Calculated properties

Crystal	Space group	Case	Method	Remark	Result
Bi2Ir2O7	Fd-3m	-	r2SCAN	-	formation energy -1.11 eV/atom
TiV4MnRu2	P4/mmm	(101) slab	r2SCAN	-	work function 3.51 eV
Ti4Co7Si4	Fd-3m	-	r2SCAN	-	volume 12.0 Å³/atom
V2B	I4/mcm	-	r2SCAN	-	elongation of the equilibrium shape 1; flatness of the equilibrium shape 1.09; share of the equilibrium shape on its main form of face 42 %; mean surface energy of the equilibrium shape 3.49 J/m²; formation energy of a 5 nm particle -0.329 eV per atom; sphericity of the equilibrium shape 0.98
CaSn(SO4)3	R3c	-	r2SCANh	-	calculated band gap 4.57 eV
K2BaO2	P-3m1	-	LDA	-	shear modulus 22 GPa; Young's modulus 56 GPa
NbRe2N2	P63/mmc	-	r2SCAN	-	net magnetic moment 0.00 μB/atom
Bi2O3	P-421c	start: r²SCAN, carriers: electrons	G0W0 from r2SCAN	-	electron mass by G0W0, in the lightest direction 0.35 mₑ; electron mass by G0W0, in the heaviest direction 0.42 mₑ; assured density-of-states mass of the electrons by G0W0 0.36 mₑ; complexity factor of the electrons by G0W0 1; assured complexity factor of the electrons by G0W0 1
johachidolite (CaAlB3O7)	-	-	HSE06 with spin-orbit coupling where it matters, at 300 K	-	density-of-states mass of the electrons in HSE06 0.83 mₑ
Bi3Fe5O12	Ia-3d	-	HSE06	-	calculated band gap 3.18 eV
Ni4Ge3P9	R-3	-	r2SCAN	-	calculated band gap 0.00 eV
WMoNi2P4	Pmmn	(021) surface	PET-MAD	-	adsorption energy of whole CO by a learned potential, which relaxed the structures -1.97 eV
SrSc3O5	Cmcm	(131) slab	r2SCAN	-	surface energy 1.02 J/m2
Eu3(BO3)2	C2/c	-	HSE06	-	calculated least direct gap 2.36 eV; calculated band gap with spin-orbit coupling 2.17 eV
Hf4NbC4N	Cm	-	PBEsol	-	bulk modulus 268 GPa
BeGa2SiN4	Pc	-	an optimally tuned hybrid (PBE-based, with a spin-orbit correction)	-	calculated excess of the least direct gap over the band gap, by the optimally tuned hybrid 0.00 eV
CdGeN2	I-42d	(101) surface	r2SCAN+rVV10	may be polar	surface energy 2.29 J/m2
NaRhSi2O6	C2/c	-	r2SCAN	-	net magnetic moment 0.00 μB/atom
CuAlO2	P41212	(101) slab	r2SCAN	-	surface energy 1.18 J/m2
stannite Cu2HgSnSe4	I-42m	-	r2SCAN	-	bulk modulus 60 GPa
Ba11Ti8O26(O2)	Pmmm	-	r2SCAN+U+rVV10	-	density 5.76 g/cm³; energy above competing phases 59 meV/atom
Sr3LaSbTe2Se	R3m	-	G0W0 with spin-orbit coupling	-	calculated band gap 1.43 eV
LiCu5Mg3Zn4Al4Se16	P1	-	r2SCAN	-	density 4.59 g/cm³; energy above competing phases 33 meV/atom; cohesive energy 3.52 eV/atom
Si8O17	Cmm2	-	r2SCAN	-	formation energy -2.86 eV/atom
Zr2Nb2C3	C2/m	-	r2SCAN	-	formation energy -0.84 eV/atom
Y2Pd	I4/mmm	-	r2SCAN	-	calculated band gap 0.00 eV
Be15Al4O21	P31m	-	a fit to the RPA's screening (on r2SCAN's bands)	-	inverse range of the screening 1.51 Å⁻¹
Ba6SrO7	R-3	-	r2SCAN	-	calculated band gap 2.54 eV
CsCdGa3Sn4Te4	P-3m1	-	HSE06	without spin-orbit coupling	calculated band gap 0.09 eV
Ga15HfSn7IrO40	P1	-	r2SCANh	-	volume 12.0 Å³/atom
Mo3Ir	Pm-3n	(100) slab	r2SCAN	-	surface energy 3.00 J/m2
LiLa3SnTe3	P21/m	-	r2SCAN+rVV10	-	net magnetic moment 0.00 μB/atom